Relaxed structures from a DFT study of HI adsorbed on Ru(0001) precovered with 1.9 (Cp) per nm²

They can include metastable forms and reference structures, such as a clean host or a free molecule. Learned potentials proposed many of the starting structures, and made any amorphous part.

A slab (C15H16IRu100), relaxed in rev-vdW-DF2 with the first 50 atoms held:
132
Lattice="13.5531 0 0 -6.7765 11.7373 0 0 0 22.5" pbc="T T F"
Ru 0 1.565 6
Ru 2.711 1.565 6
Ru 5.421 1.565 6
Ru 8.132 1.565 6
Ru 10.842 1.565 6
Ru -1.355 3.912 6
Ru 1.355 3.912 6
Ru 4.066 3.912 6
Ru 6.777 3.912 6
Ru 9.487 3.912 6
Ru -2.711 6.26 6
Ru 0 6.26 6
Ru 2.711 6.26 6
Ru 5.421 6.26 6
Ru 8.132 6.26 6
Ru -4.066 8.607 6
Ru -1.355 8.607 6
Ru 1.355 8.607 6
Ru 4.066 8.607 6
Ru 6.776 8.607 6
Ru -5.421 10.955 6
Ru -2.711 10.955 6
Ru 0 10.955 6
Ru 2.711 10.955 6
Ru 5.421 10.955 6
Ru 1.355 0.782 8.138
Ru 4.066 0.782 8.138
Ru 6.777 0.782 8.138
Ru 9.487 0.782 8.138
Ru 12.198 0.782 8.138
Ru 0 3.13 8.138
Ru 2.711 3.13 8.138
Ru 5.421 3.13 8.138
Ru 8.132 3.13 8.138
Ru 10.843 3.13 8.138
Ru -1.355 5.477 8.138
Ru 1.355 5.477 8.138
Ru 4.066 5.477 8.138
Ru 6.777 5.477 8.138
Ru 9.487 5.477 8.138
Ru -2.711 7.825 8.138
Ru 0 7.825 8.138
Ru 2.711 7.825 8.138
Ru 5.421 7.825 8.138
Ru 8.132 7.825 8.138
Ru -4.066 10.172 8.138
Ru -1.355 10.172 8.138
Ru 1.355 10.172 8.138
Ru 4.066 10.172 8.138
Ru 6.777 10.172 8.138
Ru -0.003 1.567 10.283
Ru 2.705 1.566 10.273
Ru 5.417 1.556 10.291
Ru 8.128 1.567 10.281
Ru 10.845 1.565 10.262
Ru -1.359 3.911 10.273
Ru 1.36 3.91 10.277
Ru 4.068 3.91 10.259
Ru 6.777 3.911 10.28
Ru 9.48 3.917 10.254
Ru -2.716 6.259 10.292
Ru -0.003 6.269 10.283
Ru 2.722 6.263 10.28
Ru 5.428 6.262 10.263
Ru 8.129 6.256 10.285
Ru -4.06 8.616 10.289
Ru -1.348 8.605 10.259
Ru 1.349 8.607 10.279
Ru 4.064 8.612 10.279
Ru 6.77 8.608 10.269
Ru -5.431 10.958 10.258
Ru -2.71 10.951 10.26
Ru 0.002 10.956 10.256
Ru 2.716 10.967 10.28
Ru 5.425 10.955 10.262
Ru 1.338 0.794 12.332
Ru 6.792 0.785 12.323
Ru 0.052 3.095 12.315
Ru 2.698 3.123 12.327
Ru 5.448 3.101 12.328
Ru 8.108 3.131 12.332
Ru 4.065 5.456 12.34
Ru 9.488 5.494 12.332
Ru -2.713 7.796 12.324
Ru 8.156 7.827 12.316
Ru 0.018 7.868 12.34
Ru 2.687 7.875 12.327
Ru 1.366 10.149 12.325
Ru 4.078 10.164 12.318
Ru 6.769 10.171 12.32
Ru 4.072 0.795 12.364
Ru 9.482 0.77 12.387
Ru 12.21 0.774 12.436
Ru 10.845 3.145 12.351
Ru -1.366 5.501 12.367
Ru 1.367 5.476 12.35
Ru 6.792 5.476 12.416
Ru 5.437 7.839 12.411
Ru -4.073 10.161 12.371
Ru -1.338 10.162 12.436
C 4.329 0.447 14.494
C 9.961 0.611 14.526
C 12.035 1.734 14.525
C 9.708 2.029 14.467
C 10.972 2.755 14.472
C 5.705 5.062 14.503
C 4.345 5.606 14.469
C 4.484 7.061 14.487
C 5.878 7.407 14.548
C -2.163 9.84 14.544
C -3.612 10.117 14.495
C -1.46 11.09 14.54
C -3.757 11.56 14.453
C 11.427 0.434 14.556
C 6.648 6.144 14.555
I 0.076 5.812 14.702
H 2.103 0.342 14.751
H 8.76 2.486 14.765
H 5.928 4.046 14.838
H 3.676 7.727 14.802
H -0.523 1.948 14.919
H -0.457 11.22 14.947
H 4.5 1.404 14.991
H 11.069 3.715 14.984
H 3.512 5.1 14.963
H 7.641 6.063 14.999
H 6.248 8.324 15.008
H -1.757 8.918 14.959
H -4.34 9.475 14.994
H 5.126 11.289 14.984
H 2.501 11.635 14.988
H 0.118 4.334 15.668

A slab (C15H16IRu100), relaxed in rev-vdW-DF2 with the first 50 atoms held:
132
Lattice="13.5531 0 0 -6.7765 11.7373 0 0 0 22.5" pbc="T T F"
Ru 0 1.565 6
Ru 2.711 1.565 6
Ru 5.421 1.565 6
Ru 8.132 1.565 6
Ru 10.842 1.565 6
Ru -1.355 3.912 6
Ru 1.355 3.912 6
Ru 4.066 3.912 6
Ru 6.777 3.912 6
Ru 9.487 3.912 6
Ru -2.711 6.26 6
Ru 0 6.26 6
Ru 2.711 6.26 6
Ru 5.421 6.26 6
Ru 8.132 6.26 6
Ru -4.066 8.607 6
Ru -1.355 8.607 6
Ru 1.355 8.607 6
Ru 4.066 8.607 6
Ru 6.776 8.607 6
Ru -5.421 10.955 6
Ru -2.711 10.955 6
Ru 0 10.955 6
Ru 2.711 10.955 6
Ru 5.421 10.955 6
Ru 1.355 0.782 8.138
Ru 4.066 0.782 8.138
Ru 6.777 0.782 8.138
Ru 9.487 0.782 8.138
Ru 12.198 0.782 8.138
Ru 0 3.13 8.138
Ru 2.711 3.13 8.138
Ru 5.421 3.13 8.138
Ru 8.132 3.13 8.138
Ru 10.843 3.13 8.138
Ru -1.355 5.477 8.138
Ru 1.355 5.477 8.138
Ru 4.066 5.477 8.138
Ru 6.777 5.477 8.138
Ru 9.487 5.477 8.138
Ru -2.711 7.825 8.138
Ru 0 7.825 8.138
Ru 2.711 7.825 8.138
Ru 5.421 7.825 8.138
Ru 8.132 7.825 8.138
Ru -4.066 10.172 8.138
Ru -1.355 10.172 8.138
Ru 1.355 10.172 8.138
Ru 4.066 10.172 8.138
Ru 6.777 10.172 8.138
Ru 0.004 10.953 10.241
Ru -0.003 1.561 10.277
Ru 2.71 1.564 10.285
Ru 5.419 1.562 10.281
Ru 8.128 1.571 10.28
Ru 10.852 1.569 10.258
Ru -1.362 3.913 10.271
Ru 1.357 3.912 10.277
Ru 4.069 3.917 10.27
Ru 6.777 3.917 10.283
Ru 9.477 3.921 10.258
Ru -2.719 6.259 10.286
Ru -0.004 6.268 10.281
Ru 2.716 6.266 10.274
Ru 5.427 6.262 10.262
Ru 8.134 6.259 10.276
Ru -4.061 8.611 10.287
Ru -1.355 8.605 10.262
Ru 1.352 8.603 10.278
Ru 4.064 8.611 10.281
Ru 6.772 8.604 10.275
Ru -5.427 10.958 10.271
Ru -2.709 10.955 10.263
Ru 2.719 10.969 10.277
Ru 5.427 10.955 10.255
Ru 1.349 0.782 12.332
Ru 9.497 0.778 12.347
Ru 0.04 3.097 12.309
Ru 2.685 3.122 12.322
Ru 5.433 3.123 12.315
Ru 8.13 3.167 12.325
Ru 9.489 5.499 12.337
Ru -2.727 7.817 12.331
Ru 8.178 7.835 12.327
Ru 0.006 7.858 12.334
Ru 2.675 7.867 12.329
Ru 1.383 10.138 12.321
Ru -4.097 10.168 12.326
Ru 4.074 10.166 12.318
Ru 6.807 10.183 12.326
Ru 4.037 0.803 12.434
Ru 6.767 0.786 12.366
Ru 12.212 0.771 12.441
Ru 10.851 3.145 12.372
Ru -1.371 5.504 12.362
Ru 1.36 5.477 12.351
Ru 4.068 5.463 12.362
Ru 6.79 5.477 12.441
Ru 5.44 7.845 12.361
Ru -1.355 10.159 12.37
C 9.794 2.198 14.433
C 4.304 6.814 14.447
C -0.367 11.172 14.44
C 11.307 0.409 14.534
C 9.872 0.748 14.476
C 6.28 0.883 14.479
C 4.828 1.171 14.521
C 12.068 1.626 14.546
C 11.126 2.763 14.494
C 4.481 5.379 14.501
C 6.611 6.397 14.549
C 5.601 7.468 14.491
C -1.681 10.559 14.486
C -2.66 11.66 14.526
C 5.936 5.132 14.552
H 8.902 2.764 14.725
I 0.084 5.838 14.702
H 3.372 7.316 14.729
H 0.536 10.637 14.748
H 4.422 2.091 14.944
H 7.613 6.556 14.947
H 4.893 11.203 14.944
H -3.665 11.537 14.933
H 9.125 0.141 14.989
H 7.002 1.507 15.009
H -0.485 1.712 14.973
H 11.327 3.712 14.992
H 6.363 4.222 14.975
H 3.753 4.718 14.976
H 5.75 8.428 14.992
H -1.86 9.605 14.985
H 0.137 4.352 15.659

A slab (C15H16IRu100), relaxed in rev-vdW-DF2 with the first 50 atoms held:
132
Lattice="13.5531 0 0 -6.7765 11.7373 0 0 0 22.5" pbc="T T F"
Ru 0 1.565 6
Ru 2.711 1.565 6
Ru 5.421 1.565 6
Ru 8.132 1.565 6
Ru 10.842 1.565 6
Ru -1.355 3.912 6
Ru 1.355 3.912 6
Ru 4.066 3.912 6
Ru 6.777 3.912 6
Ru 9.487 3.912 6
Ru -2.711 6.26 6
Ru 0 6.26 6
Ru 2.711 6.26 6
Ru 5.421 6.26 6
Ru 8.132 6.26 6
Ru -4.066 8.607 6
Ru -1.355 8.607 6
Ru 1.355 8.607 6
Ru 4.066 8.607 6
Ru 6.776 8.607 6
Ru -5.421 10.955 6
Ru -2.711 10.955 6
Ru 0 10.955 6
Ru 2.711 10.955 6
Ru 5.421 10.955 6
Ru 1.355 0.782 8.138
Ru 4.066 0.782 8.138
Ru 6.777 0.782 8.138
Ru 9.487 0.782 8.138
Ru 12.198 0.782 8.138
Ru 0 3.13 8.138
Ru 2.711 3.13 8.138
Ru 5.421 3.13 8.138
Ru 8.132 3.13 8.138
Ru 10.843 3.13 8.138
Ru -1.355 5.477 8.138
Ru 1.355 5.477 8.138
Ru 4.066 5.477 8.138
Ru 6.777 5.477 8.138
Ru 9.487 5.477 8.138
Ru -2.711 7.825 8.138
Ru 0 7.825 8.138
Ru 2.711 7.825 8.138
Ru 5.421 7.825 8.138
Ru 8.132 7.825 8.138
Ru -4.066 10.172 8.138
Ru -1.355 10.172 8.138
Ru 1.355 10.172 8.138
Ru 4.066 10.172 8.138
Ru 6.777 10.172 8.138
Ru 0.003 10.953 10.242
Ru -0.008 1.555 10.289
Ru 2.708 1.571 10.275
Ru 5.416 1.561 10.276
Ru 8.128 1.571 10.279
Ru 10.852 1.568 10.257
Ru -1.364 3.91 10.273
Ru 1.369 3.912 10.276
Ru 4.059 3.916 10.264
Ru 6.775 3.921 10.289
Ru 9.482 3.918 10.258
Ru -2.712 6.258 10.281
Ru -0.002 6.263 10.278
Ru 2.715 6.266 10.273
Ru 5.424 6.26 10.262
Ru 8.139 6.269 10.269
Ru -4.061 8.612 10.284
Ru -1.353 8.608 10.275
Ru 1.354 8.605 10.278
Ru 4.069 8.602 10.288
Ru 6.783 8.608 10.268
Ru -5.425 10.958 10.276
Ru -2.708 10.951 10.265
Ru 2.717 10.96 10.28
Ru 5.426 10.953 10.251
Ru 1.354 0.763 12.325
Ru 9.477 0.772 12.339
Ru 0.029 3.128 12.335
Ru 2.726 3.111 12.331
Ru 5.415 3.122 12.313
Ru 8.126 3.16 12.324
Ru -1.398 5.517 12.319
Ru 9.514 5.489 12.334
Ru -2.712 7.795 12.334
Ru 0.004 7.807 12.333
Ru 8.183 7.844 12.339
Ru 2.664 7.855 12.326
Ru 1.376 10.136 12.323
Ru -4.101 10.171 12.327
Ru 4.073 10.159 12.319
Ru 6.807 10.189 12.326
Ru 4.032 0.796 12.442
Ru 6.759 0.783 12.352
Ru 12.205 0.766 12.436
Ru 10.858 3.139 12.387
Ru 1.361 5.495 12.354
Ru 4.087 5.479 12.426
Ru 6.794 5.467 12.378
Ru 5.423 7.847 12.351
Ru -1.357 10.152 12.378
C 9.751 2.141 14.437
C 6.551 6.842 14.447
C -0.437 11.015 14.444
C 11.168 0.28 14.516
C 6.294 0.738 14.469
C 9.76 0.689 14.471
C 4.863 1.102 14.524
C 11.111 2.64 14.503
C 4.867 5.208 14.55
C 6.33 5.413 14.51
C 4.233 6.494 14.526
C 5.272 7.533 14.479
C -1.78 10.483 14.497
C -2.698 11.637 14.533
C 11.994 1.452 14.552
H 8.883 2.743 14.731
I 1.003 4.196 14.693
H 7.493 7.317 14.74
H 0.437 10.434 14.757
H 8.977 0.101 14.95
H 4.514 2.045 14.946
H 3.226 6.686 14.898
H 4.711 11.042 14.889
H -3.705 11.572 14.946
H 7.039 1.318 15.019
H -0.569 1.468 15.006
H 11.353 3.573 15.016
H 4.409 4.323 14.991
H 7.029 4.738 15.008
H 5.149 8.496 14.979
H -2.019 9.528 14.967
H -0.238 5.056 15.612
